Simulation summary

Hg<sub>3</sub>Al<sub>3</sub>S<sub>3</sub>IBr<sub>2</sub> [P31m, no. 157]
functional: PBEsol
mean electron mass: 0.26 m_e